Computed values

PET-OMat-S (machine-learned potential) gives Ti4AlC2Sn (space group P-6m2, no. 187) (under +2.25% shear between [11-20] and [0001]) an energy relative to the unstrained cell of 2.265 meV/atom and a shear stress of 2.222 GPa. LDA predicts that ordered CdS0.75Te0.25 (space group P3m1, no. 156) (-3.6% biaxial strain parallel to (0001)) has an energy relative to the unstrained cell of 21.14 meV/atom and a mean in-plane stress, positive in tension of -3.669 GPa.